Computed values

- tetragonal MgZn₂SSe₂ [I-4m2, No. 119]: PET-OMAD-S (machine-learned potential) volume 22.4 Å³ per atom
- trigonal HfZrS₃Te [P3m1, No. 156]: rVV10 lowest optical phonon at the zone centre (negative if imaginary) 25.21 cm⁻¹
- Ni2CuGa [P4/mmm], on the lattice of Pt2CuGa: AM05 net moment 0.00 μB per atom
- orthorhombic WRuCoPt [Pmmm, No. 47]: PBEsol+DMFT largest lasting moment of a d shell in the paramagnet 0.399 μB, largest instantaneous moment of a d shell 1.519 μB, mass enhancement of the quasiparticles 1.445
- LiYSSe [R3m]: PBEsol hole mass (harmonic mean over directions) 0.759 m_e
- Sr2Zn [I4/mmm]: r2SCAN Drude plasma energy (mean over directions) 3.865 eV, Drude plasma energy (in the basal plane) 3.865 eV, Drude plasma energy (along c) 3.866 eV, resistivity times mean free path, ρλ (mean over directions) 19.07 10⁻¹⁶ Ω m², resistivity times mean free path, ρλ (in the basal plane) 18.24 10⁻¹⁶ Ω m², resistivity times mean free path, ρλ (along c) 20.98 10⁻¹⁶ Ω m²
- orthorhombic CsPbBr3 [Pnma], +1.2% uniaxial strain along [100]: r2SCAN (remark: without LO-TO splitting) top optical phonon 148 cm⁻¹
- Y3Se2SF3 [R32]: r2SCAN static permittivity 18.0
- rhombohedral Ti₂Ni₂GeSi [R3m, No. 160], keeping the Ti₂Pt₂GeSi lattice: PBEsol lowest optical phonon at the zone centre (negative if imaginary) 77.96 cm⁻¹
- LiZrSe2 [P-3m1], -0.75% uniaxial strain along [0001]: HSEsol lowest optical phonon at the zone centre (negative if imaginary) 151.0 cm⁻¹
- rhombohedral Sr₇CaN₄ [R3m, No. 160]: HISS volume 29.1 Å³ per atom
- CsCoO2 [P4/nmm]: LDA+U (remark: not the ground state; doubtful: it relaxed to a cell whose proportions differ from the given one's by over 8%) mean electron mass 2.85 electron masses
- orthorhombic HfAu₄Si [Cmmm, No. 65], keeping the HfAu₄Ga lattice: PBEsol mean distance to the nearest neighbour 2.830 Å, mean distance from the Si site to its 10 nearest neighbours 2.847 Å
- cubic VGaF₃ [Pm-3m, No. 221]: r2SCAN net moment 0.00 μB per atom
- monoclinic Al₃InSi₂S₂ [C2, No. 5]: mBEEF volume 22.9 Å³ per atom
- Ti2CN4 [P-3m1]: r2SCAN energy of formation -1.07 eV per atom